According to DFT-r2SCAN, MgLaAgSi₂ (space group F222) has a density of states within about 0.4 eV of the Fermi level of 0.359 states/eV per atom. According to revTPSS, Nb₃Ru (space group Pm-3n) (remark: doubtful) has a density of states within about 0.4 eV of the Fermi level of 0.725 states/eV per atom.